Computed values

InGaZnO4 in the amorphous state, O atom (bonded to 2 Ga and 1 Zn; 3.00 Å from the defect) at interstitial H (charge +1; as a hydroxyl; nearest metals In at 2.6 Å, Ga at 2.7 Å, Zn at 2.7 Å, Zn at 2.8 Å and Ga at 3.0 Å)
functional: HSE06 on r2SCAN geometries
remark: such values missed their lab check; a learned potential made the glass
C_Q(¹⁷O): 5.23 MHz